r2SCAN meta-GGA predicts that a neutral N vacancy in Al3TiN4 (Pm-3m) has a M_tot(with vacancy) − M_tot(pristine) of 0.00 μB.